Calculated properties

GeNi$_{2}$Sc$_{2}$Si (P$\bar{6}$m2) | DFT-PBEsol | ρ$_{calc}$: 5.739 g/cm^3 | average distance from each atom to its closest neighbor: 2.500 Å | length of lattice vector a: 4.062 Å | c: 6.238 Å | mean Sc-site bond distance (CN = 12): 2.816 Å
AlCd$_{2}$Ga (C2/m) | DFT-r2SCAN | ρ$_{calc}$: 6.768 g/cm^3 | average distance from each atom to its closest neighbor: 2.899 Å | length of lattice vector a: 10.74 Å | b: 2.981 Å | c: 4.975 Å | conventional-cell β: 97.81 degrees